Computed values

| Formula | Symmetry | Case | Theory | Remark | Result |
|---|---|---|---|---|---|
| sodium selenite (Na2SeO3) | P321 | biaxial ε∥ = +0.75%, (0001) plane | GGA-PBEsol | - | εzz (z normal to the (0001) plane) -0.404 % |
| cubic perovskite barium titanate | - | - | PW91 | doubtful | hole effective mass mh* harmonically averaged over directions 1.215 m0 |